* In2AgMnTe4 (space group I-42m), under biaxial strain of +3% in the (001) plane, other dimensions fixed: HSEsol largest single-site spin moment (m_max) 4.480 μB
* YFe2O (space group Imma), ε_[010] = -1.5%, uniaxial: HSE06 largest single-site spin moment (m_max) 2.591 μB
* PtSn2VS8 (space group P-3m1): r2SCAN+rVV10 largest single-site spin moment (m_max) 1.349 μB
* vanadium monoselenide (space group P63/mmc), (0001) in-plane biaxial strain of -2%: r2SCAN+SOC (remark: not the ground state) largest single-site spin moment (m_max) 2.652 μB, largest orbital moment magnitude on any atom 0.017 μB